Computed values

A Si atom (bonded to 3 O at 1.61 to 1.66 Å and 1 Si at 2.35 Å; 1.3 Å from the defect's centre; 2.0 Å into the amorphous SiO2 from the interface) at an O vacancy (charge 0; 1.8 Å into the amorphous SiO2 from the interface) in a stack of amorphous SiO₂/monolayer MoS₂ stack was studied in HSE06 ΔSCF on HSE06+D3(BJ) geometries (remark: atoms' shifts narrowly missed their lab check; one small model of the interface; the frozen core made Si's shifts 12% too large in test molecules), where its Si 2p binding energy shift with respect to the same atom without the defect equals -0.81 eV.

A Si atom (bonded to 4 Si at 2.34 to 2.60 Å; 2.1 Å from the defect's centre; 7.7 Å into the Si0.5Ge0.5 from the other interface) at a Ge vacancy (charge -2; 7.8 Å into the Si0.5Ge0.5 from the interface) in a stack of coherent Si₀.₅Ge₀.₅/Si(001) heterostructure with Si₀.₅Ge₀.₅ strained to the substrate was studied in PBEsol ΔSCF on HSE06 geometries (remark: atoms' shifts narrowly missed their lab check; one small model of the interface; the frozen core made Si's shifts 12% too large in test molecules), where its E_B(Si 2p) − ⟨E_B⟩(Si 2p inside defect-free Si₀.₅Ge₀.₅) equals -0.66 eV, its Si 2p core-level shift in the initial-state approximation, relative to the average for atoms inside the Si₀.₅Ge₀.₅ in the absence of the defect equals -0.53 eV and its final-state shift ΔE_fin(Si 2p) relative to the defect-free Si₀.₅Ge₀.₅ interior mean equals -0.13 eV.

Within HSE06 ΔSCF, a Si atom (bonded to 1 H at 1.67 Å and 4 Si at 2.35 to 2.53 Å; bonded to the added H; 8.4 Å into the Si from the interface) at interstitial H (charge -1; 7.4 Å into the Si from the interface) in a stack of Si(001)–Al₂O₃ interface (remark: atoms' shifts narrowly missed their lab check; one small model of the interface; the frozen core made Si's shifts 12% too large in test molecules) is found to have a Si 2p XPS chemical shift from the mean binding energy inside the defect-free silicon of -0.45 eV.

Within HSE06 ΔSCF, a Si atom (bonded to 1 H at 1.42 Å and 3 N at 1.75 to 1.78 Å; bonded to the added H; 5.7 Å into the amorphous Si3N4 from the interface at the metal face (0001) of Al0.25Ga0.75N) at interstitial H (charge -1; 5.4 Å into the amorphous Si3N4 from the interface at the N face (000-1) of Al0.25Ga0.75N) in a stack of polar-oriented Al₀.₂₅Ga₀.₇₅N with Si₃N₄ overlayers (remark: atoms' shifts narrowly missed their lab check; one small model of the interface; includes a wider rearrangement of the stack; the frozen core made Si's shifts 12% too large in test molecules) is found to have a Si 2p binding energy shift with respect to the same atom without the defect of -1.39 eV.

A Si atom (bonded to 3 O at 1.62 to 1.64 Å and 1 Si at 2.43 Å; 1.4 Å from the defect's centre; 3.6 Å into the amorphous SiO2 from the interface) at an O vacancy (charge 0; 3.4 Å into the amorphous SiO2 from the interface) in a stack of SiO2 on Si(110) was studied in HSE06 ΔSCF (remark: atoms' shifts narrowly missed their lab check; one small model of the interface; the frozen core made Si's shifts 12% too large in test molecules), where its Si 2p binding energy shift with respect to the same atom without the defect equals -0.61 eV.

A Si atom (bonded to 1 P at 2.34 Å, 2 Si at 2.35 to 2.36 Å and 1 Ge at 2.45 Å; bonded to the added P; 0.8 Å into the Si0.75Ge0.25 from the interface) at a Si dangling bond (backed by two O and one Si) with P in place of the Si (charge 0; 1.5 Å into the amorphous SiO2 from the interface) in a stack of SiO₂/Si₀.₇₅Ge₀.₂₅(110) system with the in-plane lattice parameter fixed to that of Si was studied in r2SCAN ΔSCF on HSE06 geometries (remark: atoms' shifts narrowly missed their lab check; one small model of the interface; the frozen core made Si's shifts 12% too large in test molecules), where its E_B(Si 2p) − ⟨E_B⟩(Si 2p inside defect-free Si₀.₇₅Ge₀.₂₅) equals -0.12 eV.

A Si atom (bonded to 1 O at 1.59 Å and 3 Si at 2.35 to 2.36 Å; bonded to the added O; 0.9 Å into the Si from the interface) at a Si dangling bond (backed by three Si, a model of the Pb1 centre) with added O (charge -1; 0.2 Å into the Si from the interface) in a stack of Si(001)–Si₄O₅N₂ interface was studied in r2SCAN ΔSCF on HSE06 geometries (remark: atoms' shifts narrowly missed their lab check; one small model of the interface; the frozen core made Si's shifts 12% too large in test molecules), where its Si 2p binding energy shift with respect to the same atom without the defect equals 0.10 eV.

A Si atom (bonded to 1 H at 1.45 Å and 3 O at 1.59 to 1.69 Å; bonded to the added H; 2.3 Å into the amorphous SiO2 from the SiO2/Hf0.5Zr0.5O2 interface nearest the channel's lower face) at interstitial H (charge -1; 2.5 Å into the amorphous SiO2 from the SiO2/Hf0.5Zr0.5O2 interface nearest the channel's lower face) in a stack of Hf0.5Zr0.5O2/SiO2 on Si(001) was studied in PBEsol ΔSCF on HSE06 geometries (remark: atoms' shifts narrowly missed their lab check; one small model of the interface; atoms move off their sites; the frozen core made Si's shifts 12% too large in test molecules), where its Si 2p binding energy shift with respect to the same atom without the defect equals -1.11 eV, its initial-state term of ΔE_B(Si 2p) relative to the same atom in the defect-free model equals -1.05 eV and its final-state contribution to the Si 2p core-level shift relative to the same atom without the defect equals -0.06 eV.